When a rock-salt CaO supercell with 4 of its 16 Ca atoms replaced by Be (one quasi-random cell, stress-free) is calculated with r2SCAN+rVV10 (remark: not checked against measurements), the E − [0.75 E(rs-CaO) + 0.25 E(wz-BeO)] is 306.1 meV per formula unit.